{"compound": "Y2Ni5B4", "space_group": "C2/m", "method": "DFT-r2SCAN", "remark": "metallic, and in good metals electrons carry most of the heat", "B/G": 2.02, "longitudinal sound velocity v_L [km s⁻¹]": 6.49, "transverse acoustic velocity [km s⁻¹]": 3.54, "average sound velocity [km s⁻¹]": 3.95, "θ_D [K]": 517, "minimum lattice thermal conductivity [W/mK]": 1.5}